triclinic Co₄FePtNi₁₂ intermetallic (No. 2), -1% strain applied along the [100] axis | r²SCAN | average volume per atom: 10.9 Å3/atom